Q: What does transition-state theory on ωB97M-V//r2SCAN+rVV10 give for the reaction H(g) + Cl* → HCl(g) (abstraction by a radical) at a surface C atom at a step's edge on otherwise H-covered 4H-SiC(0001) with bilayer steps (a neighbouring C bears H, 2.62 nm² cell) (remark: r2SCAN+rVV10 missed its lab check on barriers)?
A: The common logarithm of the barrier-crossing frequency per free site, in s⁻¹, from the gas at 1 Torr and 1100 °C is 5.1, the common logarithm of the barrier-crossing frequency per free site, in s⁻¹, from the gas at 1 Torr and 1350 °C is 5.3 and the common logarithm of the barrier-crossing frequency per free site, in s⁻¹, from the gas at 1 Torr and 1600 °C is 5.4.

Task: estimate the rev-vdW-DF2//r2SCAN+rVV10 result for the reaction SiMe2(C2H4CF3)(NMe2) → C7H15F3NSi* + H* (by C-H scission; SiMe2(C2H4CF3)(NMe2) = (dimethylamino)dimethyl(3,3,3-trifluoropropyl)silane) on Ru(0001) (clean surface) (1.01 nm² cell) (remark: not checked against measurements).
Answer: ΔE<sub>r</sub> for forming the adsorbed products from the non-interacting reactants, with the surface annealed -1.96 eV

Task: estimate the HSE06 on r2SCAN geometries result for a Ga atom (neighbours O at 1.88, 1.93, 1.96 and 2.02 Å; H at 1.60 Å; nearest metal Ga at 2.80 Å; 1.6 Å from the defect) at an O vacancy holding one H (charge -1; as H on metal; the missing O was bonded to 1 In and 2 Ga; nearest metals In at 1.6 Å, Ga at 1.7 Å, Ga at 2.0 Å, Zn at 3.4 Å and In at 3.8 Å) in amorphous In-Ga-Zn oxide (In:Ga:Zn = 1:2:1) (remark: such values missed their lab check; a learned potential made the glass; metals trap two of the electrons, and in HSE06 such forms are almost never as stable as charge +1; the sign means little, as η is near 1).
Answer: gallium-71 quadrupolar coupling C_Q -26.1 MHz and electric field gradient asymmetry parameter 0.95

Q: What does r2SCAN give for InP (space group F-43m) (in biaxial tension in (100), equal strains in the plane, free along its normal)?
A: The out-of-plane strain at 23% biaxial strain is -33.2 % and the out-of-plane strain at 24% biaxial strain is -46.6 %.

Q: What does r2SCAN-D4//ωB97X-D3(BJ) give for the gas-phase dissociation Si(GeH3)(OMe)3 → Si(OMe)3 + GeH3 (remark: not checked against measurements)?
A: The bond strength (BDE, 0 K) is 3.08 eV.

Task: estimate the HSE06 result for polar orthorhombic (Pca21) ZrO2 with Ge on 3.12% of the cation sites and uncompensated vacancies on 1.56% of the O sites (stress-free, one quasi-random Zr31GeO63 cell, single domain, axis 1 the long one and 3 along the polarization as counted from fluorite) (remark: not checked against measurements).
Answer: C11 333 GPa, C22 374 GPa, C33 368 GPa, C23 118 GPa, C13 91 GPa and C12 123 GPa

Task: estimate the r2SCAN ΔSCF on r2SCAN+rVV10 geometries result for a Cl atom (bonded to Mo) of intact adsorbed MoCl5 on bare Ir(111) slab (coverage 0.98 per nm²) (remark: not checked against measurements; may be in another magnetic state; a charge-transfer final state, so the main line may lie higher).
Answer: Cl 2p3/2 XPS chemical shift referenced to Cl bonded to H in the free HCl molecule after addition of the adsorbate-free surface's work function -4.82 eV and final-state contribution to the Cl 2p3/2 core-level shift relative to Cl bonded to H in gas-phase HCl, with the work function of the adsorbate-free surface added -4.40 eV

Q: What does ωB97M-V//ωB97X-D3(BJ) give for gaseous Rh(CO)(PMe3) (name: carbonyl(trimethylphosphine)rhodium) (remark: not checked against measurements)?
A: The vertical ionization energy is 6.73 eV, the adiabatic ionisation potential (AIP) is 6.17 eV, the vertical EA is 0.42 eV, the adiabatic electron affinity is 0.78 eV and the VDE (anion) is 1.41 eV.

Task: estimate the ωB97M-V//ωB97X-D3(BJ) result for the gas-phase dissociative ionization e⁻ + Si(OMe)2(OiPr) → Si(OMe)(OiPr) + OCH3⁺ (rearranged) + 2 e⁻ (remark: not checked against measurements).
Answer: thermodynamic threshold energy at 0 K 9.79 eV

Q: What does transition-state theory with Eckart tunneling on r2SCAN-D4//ωB97X-D3(BJ) give for gas-phase ligand exchange between MoOCl<sub>3</sub> and Si<sub>2</sub>H<sub>6</sub> to form MoH(O)Cl<sub>2</sub> and SiH<sub>3</sub>SiH<sub>2</sub>Cl (remark: not checked against measurements)?
A: The log10 of the high-pressure-limit rate constant (cm³ molecule⁻¹ s⁻¹) at 100 °C is -22.9, the log10 of the high-pressure-limit rate constant (cm³ molecule⁻¹ s⁻¹) at 200 °C is -21.2, the log10 of the high-pressure-limit rate constant (cm³ molecule⁻¹ s⁻¹) at 300 °C is -20.1 and the log10 of the high-pressure-limit rate constant (cm³ molecule⁻¹ s⁻¹) at 400 °C is -19.3.

Task: estimate the r2SCAN+rVV10 result for wurtzite-type Al<sub>0.67</sub>Sc<sub>0.33</sub>N doped with zinc on 4.17% of the cation sites and oxygen on 4.17% of the anion sites (stress-free, one quasi-random Al30Sc16Zn2N46O2 cell).
Answer: average Bader charge of Al 2.49 e, average Bader charge of Sc 1.89 e, average Bader charge of Zn 1.08 e, average Bader charge of N -2.27 e and average Bader charge of O -1.45 e

Q: What does r2SCAN+rVV10 give for the reaction Si-Si + HF → Si-F + H-Si of one molecule with one Si-Si bond in hydrogenated a-Si containing 10 atomic percent hydrogen (represented by H<sub>12</sub>Si<sub>108</sub>) (at one 2.37 Å bond picked as typical, with the attacked Si bonded to 4 Si, and the leaving Si to 4 Si at angles of 90°, 96° and 116° to the bond, in the product) (remark: a learned potential made the glass)?
A: The separation between the attacked Si and the departing Si is 3.58 Å, the Si(attacked)–F(molecule) distance is 1.66 Å, the interatomic distance between the reacting molecule's F and the migrating H is 3.95 Å and the separation between the departing silicon and the hydrogen being transferred is 1.50 Å.

Task: estimate the LAK on r2SCAN geometries result for an O atom (bonded to 3 In; 3.09 Å from the defect) at interstitial H (charge -1; as a hydroxyl; nearest metals Zn at 2.5 Å, In at 2.6 Å, In at 2.6 Å, Zn at 2.9 Å and Ga at 3.0 Å) in a-InGaZnO (In:Ga:Zn = 2:2:1) (remark: such values missed their lab check; a learned potential made the glass; metals trap two of the electrons, and in HSE06 such forms are almost never as stable as charge +1; includes a lasting rearrangement of the glass).
Answer: ¹⁷O NMR quadrupolar coupling parameter C_Q 4.53 MHz

Task: estimate the PBE0-D3(BJ) on r2SCAN+rVV10 geometries result for the reaction Si-N + H2 → Si-H + H-N of one molecule with one Si-N bond in a-SiN:H ([H] = 20 at.%, cell composition Si<sub>44</sub>N<sub>62</sub>H<sub>26</sub>) (mean over 3 typical bonds) (remark: the same calculation in r2SCAN+rVV10 missed its lab check on reaction energies; the glass is a bond-switching model; at some sites the attacked bond doesn't fully break).
Answer: Δ<sub>r</sub>E relative to the infinitely separated molecule and glass, negative if exoergic 1.46 eV

Q: What does scalar-relativistic CCSD(T) give for the Li + Mg system (two neutral atoms in free space) (lowest electronic state found, relative to the separate atoms) (remark: not checked against measurements)?
A: The V(r = 0.05 Å) is 7509.3 eV, the V(r = 0.07 Å) is 4827.6 eV, the V(r = 0.1 Å) is 2908.9 eV, the V(r = 0.125 Å) is 2056.7 eV, the V(r = 0.15 Å) is 1516.5 eV and the V(r = 0.2 Å) is 901.1 eV.

Q: What does r2SCAN give for a peroxide defect (q = +2) formed by hole self-trapping in amorphous Ga-Zn oxide with Ga:Zn = 1:1 (on atoms within a few Å of an O site at the top of the valence band, originally bonded to Zn at 1.91 Å, Zn at 1.99 Å, Zn at 2.02 Å, Zn at 2.05 Å, Fermi level at the conduction band minimum, against the perfect film) (remark: a learned potential made the glass; not checked against measurements, and a related check on crystals missed; one site in one model; the holes would rather be in the valence band)?
A: The defect formation energy E^f[X^q] for q = +2 is 4.33 eV.

Q: What does r2SCAN with semicore states give for an O atom (bonded to 2 Ga and 1 Zn at 1.87 to 1.99 Å) in a-InGaZnO<sub>4</sub> (low density, 5.53 g/cc) (defect-free, quenched sample 8) (remark: such values missed their lab check; a learned potential made the glass; the sign means little, as η is near 1)?
A: The ¹⁷O NMR quadrupolar coupling parameter C_Q is 4.42 MHz.

Task: estimate the r2SCAN result for a Ga atom (bonded to 4 O at 1.81 to 1.88 Å) in a-InGaZnO (In:Ga:Zn = 2:1:2) (defect-free, quenched sample 2) (remark: such values missed their lab check; a learned potential made the glass).
Answer: gallium-71 quadrupolar coupling C_Q -11.5 MHz and electric field gradient asymmetry parameter 0.53

Q: What does HSE06 on r2SCAN geometries give for an O atom (neighbours Zn at 1.96 Å (which has 4 O), Zn at 1.98 Å (4 O), In at 2.17 Å (5 O), In at 2.35 Å (6 O); 2.43 Å from the defect) at interstitial H (charge -1; as H on metal; nearest metals Zn at 1.6 Å, In at 1.9 Å, Zn at 2.4 Å, Zn at 2.7 Å and In at 2.8 Å) in amorphous indium zinc oxide with an atomic In:Zn ratio of 1:1 (remark: such values missed their lab check; a learned potential made the glass; usually not the lowest form at this charge)?
A: The ¹⁷O NMR quadrupolar coupling parameter C_Q is 3.04 MHz and the electric field gradient asymmetry parameter is 0.66.

Task: estimate the r2SCAN with spin–orbit coupling + Boltzmann transport with a constant relaxation time result for CrB-type YSi (r2SCAN structure, axes c < a < b) (remark: the same calculation in r2SCAN missed its lab check on Hall coefficients for a constant mean free path; so anisotropic that a polycrystal's value can lie far from the mean).
Answer: ordinary low-field Hall coefficient R<sub>H</sub> for B ∥ a at 295 K (negative for electrons) 0.911 ×10⁻¹⁰ m³/C, ordinary R<sub>H</sub> at 295 K (H ∥ b, low-field limit, negative if electron-like) 7.26 ×10⁻¹⁰ m³/C, ordinary Hall resistivity per unit field ρ<sub>H</sub>/B at 295 K for weak B along c (negative for electron-like conduction) 5.16 ×10⁻¹⁰ m³/C and ordinary Hall coefficient R<sub>0</sub> in the weak-field limit at 295 K, averaged over directions (negative for electron-like carriers) 4.44 ×10⁻¹⁰ m³/C

Task: estimate the r2SCAN result for a C dopant on an O site in alpha-quartz SiO<sub>2</sub> (net spin 1 μB at charge +1 and 2 μB at charge 0, in a metastable form at charge 0) (remark: one charge is never the lowest (negative U); one vibration describes it poorly; such barriers missed their lab check, and real ones can be far lower).
Answer: ΔE<sub>b</sub> for hole capture, q = 0 (classical, from potential energy curves along the configuration coordinate) 1.16 eV

Q: What does r2SCAN+rVV10//rev-vdW-DF2 give for the reaction acac* + HCOOH* → Hacac* + HCOO* on Rh(111) (Hacac: acetylacetone (enol), acac: acetylacetonate) (remark: not checked against measurements; the slab's lower magnetic state isn't used)?
A: The reaction energy at infinite separation of the adsorbed species is -0.61 eV.

Task: estimate the scalar-relativistic r2SCAN result for the Sc + Ir system (two neutral atoms in free space) (lowest electronic state found, head-on collision, by centre-of-mass energy) (remark: not checked against measurements; lacks spin-orbit coupling, which matters here).
Answer: distance of closest approach at 1 eV 1.556 Å, distance of closest approach at 3 eV 1.517 Å, distance of closest approach at 10 eV 1.419 Å, distance of closest approach at 30 eV 1.270 Å and distance of closest approach at 100 eV 1.055 Å

Q: What does r2SCAN give for the Σ13 (320)[001] symmetric tilt grain boundary in fcc Ag?
A: The smallest distance between two Ag atoms is 2.62 Å.